First-principles data

r²SCAN with HSE06 band edges gives a missing Ag atom in cubic AgIn<sub>5</sub>S<sub>8</sub> a trap level E<sub>t</sub> − E<sub>v</sub> (-1/+3) of 0.42 eV and a trap depth E<sub>c</sub> − E<sub>t</sub> (-1/+3) of 0.53 eV.

r²SCAN+rVV10 with HSE06 band edges predicts that Cl on S's site in NbS3 (P21/c) (site 4e at 0.13 0.07 0.92) has a trap level E<sub>t</sub> − E<sub>v</sub> (0/+1) of 0.39 eV, a trap depth E<sub>c</sub> − E<sub>t</sub> (0/+1) of 0.71 eV, a trap level E<sub>t</sub> − E<sub>v</sub> (-1/0) of 0.67 eV and a trap depth E<sub>c</sub> − E<sub>t</sub> (-1/0) of 0.43 eV.

HSE06 gives a missing As atom in Be<sub>2</sub>Sn<sub>2</sub>As<sub>3</sub>P (C2, #5) (Wyckoff position 2a (0, 0.8, 0)) a trap level E<sub>t</sub> − E<sub>v</sub> (0/+1) of 0.63 eV, a trap depth E<sub>c</sub> − E<sub>t</sub> (0/+1) of 0.73 eV, a trap level E<sub>t</sub> − E<sub>v</sub> (-1/0) of 0.89 eV and a trap depth E<sub>c</sub> − E<sub>t</sub> (-1/0) of 0.47 eV.

DD-RSH-CAM predicts that a missing Se atom in Cd<sub>2</sub>SeS (P3m1, #156) (remark: further charges may be stable) has a trap level E<sub>t</sub> − E<sub>v</sub> (0/+2) of 1.33 eV and a trap depth E<sub>c</sub> − E<sub>t</sub> (0/+2) of 0.93 eV.

r²SCAN with HSE06 band edges gives F on O's site in HfTiO4 (I41/a) (remark: further charges may be stable) a trap level E<sub>t</sub> − E<sub>v</sub> (0/+1) of 3.79 eV and a trap depth E<sub>c</sub> − E<sub>t</sub> (0/+1) of 1.18 eV.

PBE0 predicts that Al on La's site next to Sr on La's site in hexagonal La2O3 (P-3m1) (remark: the host may rearrange around Al_La–Sr_La(+1)) has a trap level E<sub>t</sub> − E<sub>v</sub> (0/+1) of 1.08 eV.

HSE06 predicts that a Mn substitutional on Pt in PtF<sub>4</sub> (Fdd2, #43) (remark: further charges may be stable) has a trap level E<sub>t</sub> − E<sub>v</sub> (-1/0) of 2.34 eV and a trap depth E<sub>c</sub> − E<sub>t</sub> (-1/0) of 1.10 eV.

DD-RSH-CAM gives a Li substitutional on Zn in Zn<sub>2</sub>SnSiN<sub>4</sub> (Pmn2<sub>1</sub>, #31) (remark: further charges may be stable) a trap level E<sub>t</sub> − E<sub>v</sub> (-1/0) of 0.88 eV and a trap depth E<sub>c</sub> − E<sub>t</sub> (-1/0) of 2.13 eV.

r2SCAN gives a Li–Ti defect pair (Li<sub>Al</sub>–Ti<sub>Al</sub>) in w-AlN a trap level E<sub>t</sub> − E<sub>v</sub> (0/+1) of 0.15 eV, a trap level E<sub>t</sub> − E<sub>v</sub> (-1/0) of 0.86 eV and a trap level E<sub>t</sub> − E<sub>v</sub> (-2/-1) of 4.24 eV.

HSE06 gives a Zn substitutional on Cu in CuMg<sub>2</sub>AlSe<sub>4</sub> (I-42m, #121) a trap level E<sub>t</sub> − E<sub>v</sub> (0/+1) of 2.67 eV and a trap depth E<sub>c</sub> − E<sub>t</sub> (0/+1) of 0.04 eV.

r²SCAN+rVV10 with HSE06 band edges predicts that a Fe substitutional on Bi in Bi<sub>2</sub>TeS<sub>2</sub> (R3m, #160) (Wyckoff position 3a (0, 0, 0)) has a trap level E<sub>t</sub> − E<sub>v</sub> (-1/0) of 0.88 eV and a trap depth E<sub>c</sub> − E<sub>t</sub> (-1/0) of 0.27 eV.

r²SCAN with HSE06 band edges predicts that interstitial H in Ag2O3 (Fdd2) has a trap level E<sub>t</sub> − E<sub>v</sub> (0/+1) of 1.68 eV and a trap depth E<sub>c</sub> − E<sub>t</sub> (0/+1) of 0.07 eV.

HSE06 gives interstitial O next to interstitial O in β-Si3N4 (P63/m) (remark: O_i–O_i can rearrange into a lower defect) a trap level E<sub>t</sub> − E<sub>v</sub> (-1/0) of 1.97 eV, a trap depth E<sub>c</sub> − E<sub>t</sub> (-1/0) of 3.81 eV, a trap level E<sub>t</sub> − E<sub>v</sub> (-2/-1) of 2.50 eV and a trap depth E<sub>c</sub> − E<sub>t</sub> (-2/-1) of 3.28 eV.

HSE06 gives a N substitutional on Te in TlBiTe<sub>2</sub> (R-3m, #166) a trap level E<sub>t</sub> − E<sub>v</sub> (-1/0) of 0.00 eV and a trap depth E<sub>c</sub> − E<sub>t</sub> (-1/0) of 0.67 eV.

HSE06 predicts that F on S's site next to a vacancy of S in 2H-MoS2 (P63/mmc) has a trap level E<sub>t</sub> − E<sub>v</sub> (-1/0) of 0.91 eV and a trap depth E<sub>c</sub> − E<sub>t</sub> (-1/0) of 0.53 eV.

r²SCAN with HSE06 band edges gives the N self-interstitial in ScGa<sub>3</sub>N<sub>4</sub> (Cm, #8) a trap level E<sub>t</sub> − E<sub>v</sub> (+1/+2) of 1.30 eV, a trap depth E<sub>c</sub> − E<sub>t</sub> (+1/+2) of 2.09 eV, a trap level E<sub>t</sub> − E<sub>v</sub> (-1/0) of 2.14 eV and a trap depth E<sub>c</sub> − E<sub>t</sub> (-1/0) of 1.25 eV.

DD-RSH-CAM gives a missing O atom in double perovskite Sr<sub>2</sub>CaMoO<sub>6</sub> (crystallographic site 4e, x/a = 0.36, y/b = 0.23, z/c = 0.05) (remark: further charges may be stable) a trap level E<sub>t</sub> − E<sub>v</sub> (+1/+2) of 3.76 eV and a trap depth E<sub>c</sub> − E<sub>t</sub> (+1/+2) of 1.21 eV.

HSE06 gives the O self-interstitial in CaGeO<sub>3</sub> (P-1, #2) a trap level E<sub>t</sub> − E<sub>v</sub> (0/+1) of 1.28 eV, a trap depth E<sub>c</sub> − E<sub>t</sub> (0/+1) of 3.95 eV, a trap level E<sub>t</sub> − E<sub>v</sub> (-2/0) of 2.92 eV and a trap depth E<sub>c</sub> − E<sub>t</sub> (-2/0) of 2.30 eV.

r²SCAN with HSE06 band edges gives interstitial Sc in Sc6TeO12 (R-3) (remark: further charges may be stable) a trap level E<sub>t</sub> − E<sub>v</sub> (+1/+3) of 3.39 eV and a trap depth E<sub>c</sub> − E<sub>t</sub> (+1/+3) of 2.01 eV.

DD-RSH-CAM predicts that a Br substitutional on Se in SrCuSeF (P4/nmm, #129) has a trap level E<sub>t</sub> − E<sub>v</sub> (-1/+1) of 2.79 eV and a trap depth E<sub>c</sub> − E<sub>t</sub> (-1/+1) of 0.66 eV.

HSE06 gives a missing Al atom in alpha-Al<sub>2</sub>O<sub>3</sub> (R-3c, #167) (remark: the host may rearrange around v_Al(+1); v_Al can rearrange into a lower defect) a trap level E<sub>t</sub> − E<sub>v</sub> (0/+1) of 1.10 eV and a trap depth E<sub>c</sub> − E<sub>t</sub> (0/+1) of 7.01 eV.

HSE06 predicts that a Sb substitutional on Si in sinoite (Si<sub>2</sub>ON<sub>2</sub>) has a trap level E<sub>t</sub> − E<sub>v</sub> (0/+1) of 3.15 eV, a trap depth E<sub>c</sub> − E<sub>t</sub> (0/+1) of 3.44 eV, a trap level E<sub>t</sub> − E<sub>v</sub> (-1/0) of 3.28 eV, a trap depth E<sub>c</sub> − E<sub>t</sub> (-1/0) of 3.31 eV, a trap level E<sub>t</sub> − E<sub>v</sub> (-3/-1) of 5.69 eV and a trap depth E<sub>c</sub> − E<sub>t</sub> (-3/-1) of 0.90 eV.

HSE06 predicts that interstitial O in Si5O(PO4)6 (R-3) (remark: further charges may be stable) has a trap level E<sub>t</sub> − E<sub>v</sub> (-1/0) of 2.96 eV, a trap depth E<sub>c</sub> − E<sub>t</sub> (-1/0) of 4.89 eV, a trap level E<sub>t</sub> − E<sub>v</sub> (-2/-1) of 4.19 eV and a trap depth E<sub>c</sub> − E<sub>t</sub> (-2/-1) of 3.65 eV.

HSE06 predicts that a W substitutional on Sb in double perovskite Ca<sub>2</sub>ScSbO<sub>6</sub> has a trap level E<sub>t</sub> − E<sub>v</sub> (0/+1) of 4.06 eV, a trap depth E<sub>c</sub> − E<sub>t</sub> (0/+1) of 1.73 eV, a trap level E<sub>t</sub> − E<sub>v</sub> (-1/0) of 4.60 eV and a trap depth E<sub>c</sub> − E<sub>t</sub> (-1/0) of 1.18 eV.